Simulation summary

formula & symmetry & system & functional & remark & result \\
\hline
MgMnP₄O₁₂ & C2/c, monoclinic & at a temperature of 600 K & r2SCAN+U & - & percentage contribution of four-phonon processes to the scattering of heat-carrying phonons 38 \\
LiCuMn₂O₆ & Cm, monoclinic & - & r2SCAN+U shifted to the HSE06 gap & - & threshold energy for direct absorption of 10 per micrometer 2.69 eV; optical absorption coefficient for vertical transitions at a wavelength of 589 nm 0.45 per μm \\
Li2VI4 & Cmmm & - & r2SCAN with spin–orbit coupling & - & V orbital moment for magnetization along the c axis 0.019 μ_B \\
CsNO₂ & P3₁21, trigonal & K dopant on a Cs site (K(Cs)) & r2SCAN with HSE06 band edges & - & classical barrier for nonradiative electron capture in the +1 charge state 0.24 eV \\
Zr₅Fe₄Co & P4/mmm, tetragonal & - & r2SCAN with spin–orbit coupling & - & magnetocrystalline anisotropy coefficient 0.099 MJ/m³; magneto-crystalline anisotropy energy E_MCA 0.020 meV per magnetic atom \\
ZrFeRuSn & F-43m & - & r2SCAN & - & N(EF) 0.49 per eV per atom; bare Sommerfeld coefficient 4.60 mJ/(mol K²) \\
Ca₂La₃Sn₃ & P6₃/mcm, hexagonal & - & r2SCAN & - & net magnetic moment μ 0.00 μB per atom \\
η-carbide Mo₆Ni₆C & - & - & r2SCAN & - & lowest bulk plasmon energy 10.21 eV \\
In₀.₅Al₀.₅As/Al₀.₅Ga₀.₅As₀.₅Sb₀.₅ heterostructure, (001) orientation, at the in-plane lattice constant of InP & - & - & HSE06 with spin–orbit coupling & - & conduction band discontinuity ΔEc (positive if higher in Al₀.₅Ga₀.₅As₀.₅Sb₀.₅) 0.426 eV \\
Mg₂Zr₃NiIr₂Al & Amm2, orthorhombic & 193Ir nuclear gamma resonance (NGR) spectrum & r2SCAN & - & electric quadrupole splitting at the iridium nucleus 5.02 mm/s; Vzz(Ir) 31.6 ×10²¹ V/m²; electric field gradient asymmetry η at the iridium nucleus 0.43 \\
Mg₂(SeO₃)F₂ & Pnma, orthorhombic & F on the O site (F(O)), 4c site (0.16, 0.25, 0.1), most favorable growth conditions for this defect & r2SCAN with HSE06 band edges & - & defect formation energy at the valence band maximum (q = 0) 1.22 eV \\
Zn₂SnSiP₄ & I-4, tetragonal & Gd dopant on a Zn site (Gd(Zn)), 2c site (0, 0.5, 0.25), most favorable growth conditions for this defect & r2SCAN with HSE06 band edges & - & E_form (EF at midgap) 2.15 eV \\
anatase (TiO₂) & - & Zn interstitial defect (Znᵢ) & DD-RSH-CAM & further charges may be stable & classical hole capture barrier from the configuration coordinate diagram (initial charge +1) 2.84 eV \\
CaGe₂ & P-3m1, trigonal & n-type carriers & r2SCAN with spin–orbit coupling & The undoped crystal's own electrons and holes change the coefficient by 10 μV/K or more up to 10²¹ per cm³ at 300 K, up to 10²¹ at 600 K and up to 10²¹ at 900 K, and the second set's often at heavier doping and lower temperature too. Those values hang on the overlap, and on giving electrons and holes the same relaxation time. r2SCAN can close a real gap. HSE06 gives these bands no gap & (PF/τ)_max (300 K) 7.1 ×10¹⁰ W/(m K² s); (PF/τ)_max (600 K) 26 ×10¹⁰ W/(m K² s); (PF/τ)_max (900 K) 48 ×10¹⁰ W/(m K² s) \\
Ba₂Bi₂O₇ & Imma, orthorhombic & Ba interstitial (Baᵢ), μi fixed by the host's decomposition phases & r2SCAN with HSE06 band edges & further charges may be stable & E_form (EF at midgap) 2.64 eV \\
Ta₅Nb₄Au & P4/mmm, tetragonal & - & r2SCAN & - & Vzz(Au) -19.3 ×10²¹ V/m²; electric field gradient asymmetry η at the gold nucleus 0.00; Au quadrupolar coupling magnitude 256 MHz; Au NQR frequency ν_NQR (highest line) 128 MHz \\